| Formula | Case | Theory | Remark | A_iso(⁹³Nb) [MHz] |
|---|---|---|---|---|
| monoclinic zirconium(IV) oxide | Nb_Zr, charge 0, spin 1/2, about C1 symmetry, nucleus: Nb with 7 O at 2.00 to 2.27 Å, part of the defect and with the most spin | DFT-HSE06 | transition-metal guests' couplings missed their lab check; much of the isotropic part may be the PAW potential's error; the PAW potential put a test molecule's isotropic part far off; the orbital term is left out, and may be large | -248 |